Within DFT-r2SCAN, Mg6NiAg5 [Immm, orthorhombic] is found to have a mean Bader charge (Mg) of 1.55 e, a mean Bader charge (Ni) of -1.82 e and a mean Bader charge (Ag) of -1.50 e.
Nb2InB [R-3m, rhombohedral] was studied in DFT-r2SCAN, where its mean Bader charge (Nb) equals 1.10 e, its mean Bader charge (In) equals -0.57 e and its mean Bader charge (B) equals -1.64 e.